{"formula": "CoPt₃Ge₂Si₂", "sg": "P4mm, #99", "xc": "PBEsol", "density of states within about 0.2 eV of the Fermi level [states/eV per atom]": 0.218}
{"formula": "PdCo", "sg": "R3̄m, #166", "xc": "PBEsol", "magnetic moment [μB/atom]": 1.09, "experiment": "PdCo (phase not stated): saturation moment per atom = 1.16 μB"}
{"formula": "Cu2ZnO4", "sg": "I41/amd", "case": "+2% biaxial strain in the (110) plane", "xc": "PBE", "energy relative to the unstrained cell [meV/atom]": 1.275, "mean in-plane stress, positive in tension [GPa]": 1.288}
{"formula": "C₃Si₅", "sg": "Cm, #8", "case": "under 8 GPa", "xc": "PET-OMat-S (machine-learned potential)", "volume [Å³/atom]": 11.4}
{"formula": "Ge₂ZrTiO₈", "sg": "Pmm2, #25", "xc": "PBE", "calculated smallest direct gap [eV]": 1.990}
{"formula": "BaPb₂S₃", "sg": "P3̄m1, #164", "xc": "PBEsol", "elastic constant C33 [GPa]": 80.02, "elastic constant C44 [GPa]": 44.22}
{"formula": "KSrCO₃F", "sg": "P6̄m2, #187", "xc": "PBE", "remark": "doubtful", "hole mass (harmonic mean over directions) [m_e]": 2.003}
{"formula": "As2STe2", "sg": "R3m", "xc": "GLLB-SC", "electron effective mass [m_e]": 0.08}
{"formula": "PbHfO₂S", "sg": "P4/mmm, #123", "case": "under 10 GPa", "xc": "PBEsol", "lattice constant a [Å]": 4.026, "lattice constant c [Å]": 4.940, "density [g/cm³]": 9.329, "mean distance to the nearest neighbour [Å]": 2.271, "shortest distance from O to its first shell of neighbours [Å]": 2.013, "longest distance from O to its first shell of neighbours [Å]": 2.013}
{"formula": "SnGeSSe₃", "sg": "P3m1, #156", "xc": "RPBE+D3", "remark": "doubtful: the gap is so narrow that the bands may be inverted", "hole mass (harmonic mean over directions) [m_e]": 0.461}
{"formula": "Li3SbS3", "sg": "R3c", "xc": "HSE06@PBE", "calculated smallest direct gap [eV]": 3.369}
{"formula": "TaMoTe₄", "case": "2D form", "xc": "MS2", "density of states within about 0.2 eV of the Fermi level [states/eV per atom]": 0.669}
{"formula": "PdNi7", "sg": "P2/m", "case": "+1.5% biaxial strain in the (001) plane", "xc": "PBEsol", "magnetic moment [μB/atom]": 0.59}
{"formula": "Na₂Cr₉O₁₉", "sg": "C2/m, #12", "xc": "PBE+U", "formation energy [eV/atom]": -1.94}
{"formula": "ScCu₂InO₄", "sg": "P3̄m1, #164", "xc": "PBE+U+D3(BJ)-ATM", "remark": "without LO-TO splitting", "highest zone-center phonon [cm-1]": 707}
{"formula": "La3Y3TaNbS14", "sg": "P1", "xc": "PBEsol", "density [g/cm³]": 4.705, "mean distance to the nearest neighbour [Å]": 2.532, "lattice constant a [Å]": 7.719, "lattice constant b [Å]": 7.741, "lattice constant c [Å]": 8.937, "mean distance from the S site to its first shell of neighbours [Å]": 2.631}